Calculated properties

Compound  Symmetry  Method  Result
triclinic C14H18Br2N2Pd  P-1  r2SCAN+rVV10  bulk modulus 12 GPa
hexagonal DyGdH2I4  P-6m2  r2SCAN+rVV10  volume 27 Å³ per atom